Simulation summary

Formula & Space group & Functional & Remark & Result \\
\hline
hexagonal Ca3Ir(CN)3 & P63/m & r2SCAN with spin–orbit coupling & The undoped crystal's own electrons and holes change the coefficient by 10 μV/K or more up to 10¹⁸ per cm³ at 600 K and up to 10¹⁹ at 900 K, and the second set's often at heavier doping and lower temperature too. Those values, of which some even have their sign reversed, hang on the gap, and on giving electrons and holes the same relaxation time. r2SCAN usually makes a gap too narrow. HSE06 gives these bands a gap of 1.43 eV & intrinsic Seebeck coefficient along the a axis at 600 K -595 μV K⁻¹; intrinsic Seebeck coefficient along the a axis at 900 K -438 μV K⁻¹; Seebeck coefficient along c at zero doping and T = 600 K -367 μV K⁻¹; Seebeck coefficient along c at zero doping and T = 900 K -310 μV K⁻¹ \\
tetragonal SrAu2O4 & I41/a & r2SCAN with spin–orbit coupling & - & intrinsic thermopower at 900 K -360 μV K⁻¹ \\
orthorhombic SrLaCuTe2S & Cmcm & r2SCAN with spin–orbit coupling & The undoped crystal's own electrons and holes change the coefficient by 10 μV/K or more up to 10¹⁸ per cm³ at 900 K, and the second set's often at heavier doping and lower temperature too. Those values hang on the gap, and on giving electrons and holes the same relaxation time. r2SCAN usually makes a gap too narrow. HSE06 gives these bands a gap of 1.07 eV & intrinsic Seebeck coefficient along the a axis at 600 K -84 μV K⁻¹; intrinsic Seebeck coefficient along the a axis at 900 K -117 μV K⁻¹; thermoelectric power of the undoped crystal parallel to the b axis at 600 K -19 μV K⁻¹; thermoelectric power of the undoped crystal parallel to the b axis at 900 K -27 μV K⁻¹; Seebeck coefficient along c at zero doping and T = 600 K -499 μV K⁻¹; Seebeck coefficient along c at zero doping and T = 900 K -375 μV K⁻¹ \\
triclinic PdSi3P2 & P1 & HSE06 with spin–orbit coupling & - & intrinsic thermopower at 300 K -121 μV K⁻¹; intrinsic thermopower at 600 K -59 μV K⁻¹; intrinsic thermopower at 900 K -60 μV K⁻¹ \\